{"formula": "MnSnSb2O8", "sg": "Cmmm", "xc": "DFT-PBEsol", "remark": "not the ground state", "lowest Γ-point phonon frequency excluding acoustic modes (imaginary reported as negative) [1/cm]": 116.9}
{"formula": "YAgSSe", "sg": "P21", "case": "Cl substituting for Se, 1 in 8", "xc": "DFT-r2SCAN", "substitution energy E_sub [eV]": 0.6}
{"formula": "Hf3Ti2S4Se6", "sg": "Cm", "xc": "rVV10", "formation enthalpy [eV/atom]": -1.3}
{"formula": "baryte (barium sulfate)", "case": "(001)-oriented surface, 7.1 Å thick film", "xc": "HSE12", "calculated E_g^dir [eV]": 7.258}